gaseous NiOF⁻ (anion of: fluorooxonickel) was studied in ωB97M-V//ωB97X-D3(BJ), where its ground state multiplicity M equals 3.

A substitutional tantalum impurity at the tungsten site in tungstenite (tungsten(IV) sulfide) (#194) was studied in DD-RSH-CAM (remark: this method missed its lab check), where its maximum stable charge state, q_max equals 0.00 e and its lower limit of the stable charge states equals -1 e.

Within ωB97M-V//r2SCAN+rVV10, the reaction N-H* + RuCp2 → N-Ru(C5H5)* + CpH (RuCp2 = bis(cyclopentadienyl)ruthenium) on β-Si₃N₄(0001) with mixed OH/NH termination (6.0 and 6.0 groups per nm², respectively) (surface cell area 1.50 nm²) (remark: not checked against measurements; a structure isn't fully relaxed; the slab has a lower form) is found to have a reaction energy with the products still adsorbed, referenced to the separated reactants of 1.84 eV, a reaction energy between isolated reactants and isolated products of 2.21 eV and a reaction energy for desorption of the gaseous product of 0.37 eV.

Within HSE06 on r2SCAN geometries, an O atom (bonded to 3 Ga and 1 Zn; 2.64 Å from the defect) at an O vacancy holding one H (charge +1; as H on metal; the missing O was bonded to 3 Ga; nearest metals Ga at 1.9 Å, Ga at 2.3 Å, Ga at 2.3 Å, Zn at 2.5 Å and Ga at 3.4 Å) in a-In–Ga–Zn–O with cation ratio In:Ga:Zn = 1:2:1 (remark: such values missed their lab check; a learned potential made the glass) is found to have a ¹⁷O quadrupole coupling constant (C_Q) of 3.60 MHz.

Within ωB97M-V//ωB97X-D3(BJ), gaseous Al(allyl) (name: (allyl)aluminium) is found to have an energy of the rearranged cation relative to the cation at the neutral geometry of -0.63 eV.

an adlayer of CH3 on Ni-terminated δ-Ni2Si(100) (axes b < a < c) (1.05 nm² cell) was studied in r2SCAN+rVV10//rev-vdW-DF2 (remark: not checked against measurements; the surface itself rearranges), where its integral adsorption energy per adsorbate at 11.5 nm⁻² (negative if bound) equals -1.40 eV.

Within hybrid DFT (HSE06), V_O with 2 added H near the a-Al₂O₃/a-InGaZn₄O₇ interface (0.2 Å from interface 1 on the amorphous Al₂O₃ side) (remark: one site in one model; one charge is only metastable; its depth differs with its charge; this method missed its lab check) is found to have a (+2/+1) charge transition level above the a-InGaZn₄O₇ VBM of 5.26 eV and a (+2/0) charge transition level above the a-InGaZn₄O₇ VBM of 2.93 eV.

Within HISS, fluorine interstitial (F_i) in amorphous In-Zn oxide with In:Zn = 1:3 (site where it relaxes to a fluoride ion in the -1 charge state, F coordinated to Zn (2.02 Å) and In (2.19 Å), Fermi level at the CBM, relative to ½F₂) (remark: a learned potential made the glass; not checked against measurements; one site in one model) is found to have an energy required to form the defect in charge state -1 of -3.48 eV.